Simulation summary

formula	space group	case	method	result
Li3B13N13	Pm, No. 6	(101) slab	r2SCAN+rVV10	surface energy 0.38 J/m2
Y3Ni2CuSi5S	Pmmn, No. 59	(001) slab, ISPIN = 1	r2SCAN	work function 4.35 eV